At the r2SCAN meta-GGA level, the 193Ir Mössbauer parameters of intermetallic Y4ZrIr5 (P4/mmm, tetragonal) shows a site-averaged isomer shift δIS (rel. to Ir metal) of 1.38 mm/s.

At the r2SCAN meta-GGA level, CdHF3 (P2_1/c, monoclinic) shows an effective mass of conduction electrons along a direction inclined 3° to the reciprocal lattice vector a* of 0.43 m₀, an electron effective mass along [010] of 0.47 m₀ and an electron effective mass along a direction 3° from [001] of 0.52 m₀.

At the r2SCAN+rVV10 level, thallium lead zirconium telluride (Tl2PbZrTe4) (C2/c, monoclinic) shows a Zr 4d orbital occupancy per atom of 2.7, a normalized first moment of the occupied Zr 4d projected density of states about the VBM of -3.05 eV, a Te 5s orbital occupancy per atom of 1.7, a normalized first moment of the occupied Te 5s projected density of states about the VBM of -11.48 eV, a Te 5p orbital occupancy per atom of 4.4 and a normalized first moment of the occupied Te 5p projected density of states about the VBM of -2.83 eV.

According to r2SCAN meta-GGA, Gd2CCl (R-3m, rhombohedral) has a principal EFG component Vzz at the Gd site of 9.81 ×10²¹ V/m², a ηQ(Gd) of 0.00, an unsigned quadrupole coupling constant (QCC) of Gd of 301 MHz, a highest pure quadrupole resonance frequency of gadolinium of 151 MHz, a principal EFG component Vzz at the C site of 0.55 ×10²¹ V/m² and a ηQ(C) of 0.00.

According to r2SCAN meta-GGA, intermetallic FeCoGa (P-3m1, trigonal) (remark: metallic, and in good metals electrons carry most of the heat) has a bulk/shear modulus ratio of 3.24, a longitudinal sound velocity of 5.08 km s⁻¹, a transverse speed of sound of 2.38 km s⁻¹, an average speed of sound of 2.68 km s⁻¹, a Debye temperature θD of 348 K and a κph,min of 1.0 W m⁻¹ K⁻¹.

According to r2SCAN+U, lanthanum cobalt chromium oxide (La4Co3CrO12) (P-1, triclinic) has a hole band mass in a direction inclined at 21° to [100] of 2.4 m₀, a hole effective mass mh* at 21° from the b* axis of 4.8 m₀ and a hole effective mass at 2 degrees from the crystallographic c direction of 17 m₀.

According to r2SCAN+U, Ca2MgCr2O8·2H2O (P-1, triclinic) has an E_f of -2.13 eV per atom.

According to r2SCAN meta-GGA, copper nickel manganese sulfide (CuNiMnS4) (Imma, orthorhombic) has a S 3p orbital occupancy per atom of 4.7 and a S 3p-band center vs. EF (occupied states) of -4.02 eV.

According to r2SCAN shifted to the HSE06 gap + spin-orbit coupling, GaAtBr (P1, triclinic) has a calculated energy difference ΔE (absorption onset minus band gap) of 0.18 eV, a threshold energy for direct absorption of 10 per micrometer of 2.53 eV, an absorption coefficient at 589 nm from direct transitions of 2.2 per μm and a η_max of an ideal 0.5 μm thick solar cell (direct transitions only) of 22.2 %.

At the r2SCAN+rVV10 shifted to the HSE06 gap level, cesium yttrium plutonium selenide (Cs3Y2PuSe6) (C2/m, monoclinic) shows a refractive index at 589 nm nearly normal to the ab plane of 2.16, a n (λ = 589 nm, E at 5° to a) of 2.27 and a b-axis refractive index at 589 nm of 2.28.

According to r2SCAN meta-GGA, IrSrTeO6 (P-31c, trigonal) has a mn* parallel to the (001) plane of 8.7 m₀.

According to r2SCAN+U+rVV10 shifted to the HSE06 gap, Rb3MnCl5 (I4/mcm) has an ordinary-ray index of refraction at a wavelength of 589 nm of 1.65 and a nc(589 nm) of 1.66.